DFT results

crystal  symmetry  case  functional  remark  result  expt.
Hf2N (dihafnium nitride)  #58  (010) face, 13.6 Å thin film  r²SCAN  -  E_vac − E_F 3.73 eV  -
CaYAgS3  #11  -  r2SCAN+SOC  -  calculated E_g 1.38 eV  -
(110)-oriented zinc-blende beryllium oxide surface  -  13.4 Å thin film  LDA  -  surface energy σ 1.87 J/m²  -
MnFe2PtNi2  #99  -  r²SCAN  not the ground state  calculated E_g 0.00 eV  -
wurtzite-stannite copper zinc silicon sulfide  -  boron replacing zinc, 1 out of 4  PBEsol  -  calculated widest band gap in the vicinity of the Fermi level 0.877 eV; calculated energy of the lowest unoccupied state relative to the highest occupied state 0.000 eV  undoped Cu2ZnSiS4 (orthorhombic, wurtzite-derived, Pmn21): band gap = 3.25 eV
KCdSbCl6  #149  neutral interstitial potassium, 27-atom host supercell  optB88-vdW+SOC  -  calculated widest band gap in the vicinity of the Fermi level 2.992 eV; calculated energy of the lowest unoccupied state relative to the highest occupied state 0.000 eV  -
ordered Cd0.5Hg0.5Se0.5Te0.5  #156  phosphorus replacing selenium (site 1 of 3), 1 out of 9  PBEsol  -  substitution energy 1.28 eV  -
Y2CuGa  #123  -  LDA  doubtful: it includes the strain energy of another functional's geometry  ΔH_f -0.41 eV atom⁻¹  -